Simulation summary

With DFT-PBEsol, we obtain for a (112̄0) slab of CoAl₂ in P3̄m1, trigonal (5.5 Å thin film) an average nearest-neighbor distance of 2.364 Å, an extent of the slab's atomic coordinates along the surface normal of 4.272 Å and a minimum interatomic distance of 2.314 Å.
Calculations on a 2D slab of Ga₄SeS₃ in Cm, monoclinic (2-layer stack) with r2SCAN+D3(BJ) yield an average nearest-neighbor distance of 2.347 Å, an out-of-plane distance between the outermost atoms of 12.59 Å and an average interlayer spacing of 7.871 Å.
Calculations on a (100) slab of ScNbSi₂ in Pmn2₁, orthorhombic (5.5 Å thin film) with DFT-PBE yield an average nearest-neighbor distance of 2.523 Å, an extent of the slab's atomic coordinates along the surface normal of 3.938 Å and a minimum interatomic distance of 2.406 Å.
With DFT-PBEsol, we obtain for a (100) slab of copper(II) metavanadate in P1̄, triclinic (13.8 Å thin film) an average nearest-neighbor distance of 1.717 Å, an extent of the slab's atomic coordinates along the surface normal of 12.65 Å and a minimum interatomic distance of 1.657 Å.
With DFT-r2SCAN, we obtain for a (010) slab of InAl₂GaAs₃Sb in Cm, monoclinic (6.2 Å thin film) an average nearest-neighbor distance of 2.489 Å, an extent of the slab's atomic coordinates along the surface normal of 4.813 Å and a minimum interatomic distance of 2.418 Å.
Calculations on a sheet of Cr2SbBr2I in Pmm2 (1 layer) with rev-vdW-DF2 yield an average nearest-neighbor distance of 2.592 Å, an out-of-plane distance between the outermost atoms of 5.954 Å, an a-axis lattice constant of 3.588 Å and a lattice constant b of 5.658 Å.
With DFT-PBE, we obtain for a (100) slab of TiWNi₄ in C2/m, monoclinic (15.7 Å thin film) an average nearest-neighbor distance of 2.544 Å, an extent of the slab's atomic coordinates along the surface normal of 14.30 Å and a minimum interatomic distance of 2.533 Å.
Calculations on a (112̄0) slab of CdZnSSe in R3m, rhombohedral (6.1 Å thin film) with DFT-PBEsol yield an average nearest-neighbor distance of 2.357 Å, an extent of the slab's atomic coordinates along the surface normal of 4.392 Å and a minimum interatomic distance of 2.245 Å.
Calculations on the (110) surface of NbAs2 in C2/m (9.3 Å film) with DFT-PBEsol yield an average nearest-neighbor distance of 2.582 Å, an extent of the slab's atomic coordinates along the surface normal of 8.432 Å and a minimum interatomic distance of 2.435 Å.
With DFT-PBE, we obtain for a (100) slab of Ru₂NiSi₆ in Immm, orthorhombic (7.7 Å thin film) an average nearest-neighbor distance of 2.342 Å, an extent of the slab's atomic coordinates along the surface normal of 5.887 Å and a minimum interatomic distance of 2.258 Å.
Calculations on a (100) slab of RuNiGeSi in P2₁, monoclinic (14.0 Å thin film) with DFT-r2SCAN yield an average nearest-neighbor distance of 2.389 Å, an extent of the slab's atomic coordinates along the surface normal of 12.52 Å and a minimum interatomic distance of 2.357 Å.
With DFT-PBEsol, we obtain for a (010) slab of GaAl₄As₅ in Imm2, orthorhombic (10.1 Å thin film) an average nearest-neighbor distance of 2.446 Å, an extent of the slab's atomic coordinates along the surface normal of 8.486 Å and a minimum interatomic distance of 2.425 Å.
With DFT-PBE, we obtain for a (110) slab of CoPtAl₂ in P4/mmm, tetragonal (8.5 Å thin film) an average nearest-neighbor distance of 2.492 Å, an extent of the slab's atomic coordinates along the surface normal of 6.498 Å and a minimum interatomic distance of 2.385 Å.
With DFT-PBEsol, we obtain for a (001) slab of cobalt monoboride in Pnma, orthorhombic (3.9 Å thin film) an average nearest-neighbor distance of 1.857 Å, an extent of the slab's atomic coordinates along the surface normal of 2.654 Å and a minimum interatomic distance of 1.739 Å.
Calculations on a (100) slab of Ga₃Al₂Sb₅ in Imm2, orthorhombic (6.5 Å thin film) with DFT-PBEsol yield an average nearest-neighbor distance of 2.653 Å, an extent of the slab's atomic coordinates along the surface normal of 4.876 Å and a minimum interatomic distance of 2.635 Å.
Calculations on the (110) surface of CoAgAl2 in P4mm (4.5 Å film) with DFT-PBEsol yield an average nearest-neighbor distance of 2.449 Å, an extent of the slab's atomic coordinates along the surface normal of 2.500 Å and a minimum interatomic distance of 2.349 Å.
With DFT-PBEsol, we obtain for a (112̄0) slab of Ge₃SSeTe in P3m1, trigonal (9.9 Å thin film) an average nearest-neighbor distance of 2.522 Å, an extent of the slab's atomic coordinates along the surface normal of 8.242 Å and a minimum interatomic distance of 2.296 Å.
With DFT-PBE, we obtain for a (111) slab of L12 TaIr₃ (9.1 Å thin film) an average nearest-neighbor distance of 2.666 Å, an extent of the slab's atomic coordinates along the surface normal of 6.691 Å and a minimum interatomic distance of 2.638 Å.
With PBE+D3(BJ), we obtain for a 2D slab of InGaSeTe in P3m1, trigonal (4-layer stack) an average nearest-neighbor distance of 2.643 Å, an out-of-plane distance between the outermost atoms of 29.91 Å and an average interlayer spacing of 8.192 Å.
With DFT-PBEsol, we obtain for the (110) surface of TiSnS4 in Imma (7.5 Å film) an average nearest-neighbor distance of 2.382 Å, an extent of the slab's atomic coordinates along the surface normal of 5.690 Å and a minimum interatomic distance of 2.313 Å.
With PBE+D3(BJ), we obtain for a 2D slab of GeSSe in P3m1, trigonal (2-layer stack) an average nearest-neighbor distance of 2.478 Å, an out-of-plane distance between the outermost atoms of 8.752 Å and an average interlayer spacing of 5.845 Å.
With DFT-PBE, we obtain for a (001) slab of rutile-type magnesium difluoride (4.6 Å thin film) an average nearest-neighbor distance of 1.908 Å, an extent of the slab's atomic coordinates along the surface normal of 3.112 Å and a minimum interatomic distance of 1.887 Å.
With DFT-PBE, we obtain for the (100) surface of LiMnAsO4 in I-4 (12.4 Å film) an average nearest-neighbor distance of 1.795 Å, an extent of the slab's atomic coordinates along the surface normal of 11.98 Å and a minimum interatomic distance of 1.677 Å.
Calculations on a 2D slab of BaZrTe₆ in Amm2, orthorhombic (layer number N = 1) with PBE+D3(BJ) yield an average nearest-neighbor distance of 3.094 Å, an out-of-plane distance between the outermost atoms of 9.522 Å and an a-axis lattice constant of 4.335 Å.